According to r²SCAN, La3NiSiS7 (P1) has an elastic constant C$_{44}$ of 34.8 GPa, an elastic constant C$_{55}$ of 31.4 GPa, an elastic constant C$_{66}$ of 33.8 GPa, an elastic constant C$_{14}$ of -0.4 GPa, an elastic constant C$_{15}$ of -0.4 GPa and an elastic constant C$_{16}$ of -0.3 GPa.

At the r²SCAN level, Ca$_{2}$AgZn$_{4}$Si$_{3}$ (P$\bar{4}$m2, No. 115) shows an elastic constant C$_{11}$ of 136 GPa, an elastic constant C$_{12}$ of 32.7 GPa, an elastic constant C$_{13}$ of 51.1 GPa, an elastic constant C$_{33}$ of 152 GPa, an elastic constant C$_{44}$ of 40.8 GPa and an elastic constant C$_{66}$ of 34.1 GPa.

At the r²SCAN level, Mg$_{2}$MnTiN$_{4}$ (P2/m, No. 10) shows an elastic constant C$_{11}$ of 467 GPa, an elastic constant C$_{12}$ of 96.0 GPa, an elastic constant C$_{13}$ of 88.3 GPa, an elastic constant C$_{22}$ of 491 GPa, an elastic constant C$_{23}$ of 82.2 GPa and an elastic constant C$_{33}$ of 450 GPa.

At the r²SCAN level, ordered RuAs$_{1.5}$P$_{0.5}$ (Pm, No. 6) shows an elastic constant C$_{46}$ of -1.0 GPa.